[HSE] wurtzite ZnO, magnesium-vacancy pair (MgZn–VZn), charge +1, spin 3/2, about Cs symmetry, nucleus: Zn with 4 O at 1.94 to 2.00 Å, 2.0 Å from the atom with the most spin, mean of 2 alike, the higher in isotropic coupling's size of 2 such (remark: the isotropic part lacks core polarization): isotropic hyperfine coupling constant of ⁶⁷Zn = -6.36 MHz, ⁶⁷Zn dipolar hyperfine coupling T (A∥ = a_iso + 2T) = -0.62 MHz